Computed values

At the PBE0-D3(BJ)//ωB97X-D3(BJ) level, gaseous W(CO)(PH3)⁺ (sextet, cation of: carbonyl(phosphine)tungsten) (remark: the doublet is spin-contaminated, so the true gap may differ much) shows an electronic energy of the S = 1/2 state with respect to the S = 5/2 state of 0.73 eV.
According to r2SCAN-D4//ωB97X-D3(BJ), gaseous Mo(OAc)2⁻ (sextet, anion of: bis(acetato)molybdenum) (remark: the doublet is spin-contaminated, so the true gap may differ much; a ground state's spin is unsure) has an electronic energy of the S = 1/2 state with respect to the S = 5/2 state of 0.56 eV.
According to r2SCAN-D4//ωB97X-D3(BJ), gaseous Mo(iPrCp) (name: (isopropylcyclopentadienyl)molybdenum) has an electronic energy of the S = 1/2 state with respect to the S = 5/2 state of 0.43 eV and an electronic energy difference E(quartet) − E(sextet) of 0.26 eV.
At the ωB97M-V//ωB97X-D3(BJ) level, gaseous CoS2 (name: cobalt disulfide) (remark: the doublet is spin-contaminated, so the true gap may differ much; a ground state's spin is unsure) shows an electronic energy of the S = 1/2 state with respect to the S = 5/2 state of -0.06 eV.
At the r2SCAN-D4//ωB97X-D3(BJ) level, gaseous OsS⁺ (sextet, cation of: osmium monosulfide) (remark: the doublet is spin-contaminated, so the true gap may differ much; a ground state's spin is unsure) shows an electronic energy of the S = 1/2 state with respect to the S = 5/2 state of 0.48 eV.